DFT results

When Sb in P4/mmm is calculated with LDA (remark: doubtful: it includes the strain energy of another functional's geometry), the energy relative to the I41/amd structure is -78.40 meV/atom.

We ran PBE on V6PN2 in P-31m (P-31m order with 33% unlike pairs) and found that its volume is 12 Å³ per atom.

We ran SCAN on TiPtSiGe in Pmn2$_{1}$ (+3% uniaxial deformation along [100], cell otherwise fixed) (remark: doubtful: the average over energy may be far from the value at the Fermi level itself, and can even change the other way) and found that its density of states within about 0.2 eV of the Fermi level is 0.347 states/eV per atom.

We ran PBEsol on PtNiSi in P6$_{3}$/mmc (P = 10 GPa) and found that its lattice constant a is 3.936 Å, its lattice constant c is 5.337 Å, its density is 13.07 g/cm³, its mean distance to the nearest neighbour is 2.393 Å, its shortest distance from Ni to its first shell of neighbours is 2.273 Å and its longest distance from Ni to its first shell of neighbours is 2.273 Å.

When a freestanding sheet of niobium disulphide is calculated with revPBE, the work function is 5.3 eV.

We ran PET-OMAD-S (machine-learned potential) on Sr$_{2}$HfSnO$_{6}$ in P4/mmm (P = 4 GPa) and found that its volume is 13 Å³ per atom.

We ran LAK on Al$_{2}$NP in R3m (uniaxial [1-100] strain of -1%) (remark: doubtful: the gap is so narrow that the bands may be crossed or inverted) and found that its theoretical smallest direct gap is 0.021 eV.

We ran PBEsol on Sr2Zn4TlIn in R-3m (on the lattice of Sr2Hg4TlIn) and found that its density of states within about 0.2 eV of the Fermi level is 0.486 states/eV per atom.

When beta-Pb$_{3}$P$_{2}$O$_{8}$ (+2% equibiaxial strain in (11-20)) is calculated with LDA, the theoretical band gap is 3.0 eV.

When HfMoTe4 in Pm is calculated with PBE, the density of states within about 0.4 eV of the Fermi level is 0.426 states/eV per atom.

When GaIn3N4 in P3m1 is calculated with LDA (remark: doubtful: the gap is so narrow that the bands may be crossed or inverted), the theoretical band gap is 0.1 eV.

We ran PBE on Sr$_{2}$HfPbO$_{6}$ in I4/m (remark: doubtful) and found that its hole mass (harmonic mean over directions) is 2.629 m_e.

When Ni2ZnGe in Fm-3m is calculated with r2SCAN, the lowest optical phonon at the zone centre (negative if imaginary) is 147.8 cm⁻¹.

We ran HSE06@PBE on PbHgSSe in P3m1 and found that its theoretical band gap is 1.0 eV.

When In$_{5}$PAs$_{2}$Sb$_{2}$ in R3m is calculated with PET-OMat-S (machine-learned potential), the volume is 32 Å³ per atom.

When a sheet of InGaSe2 (+2% uniaxial strain along a shortest lattice vector, other dimensions held) is calculated with PBEsol, the lowest optical phonon at the zone centre (negative if imaginary) is 43.82 cm⁻¹.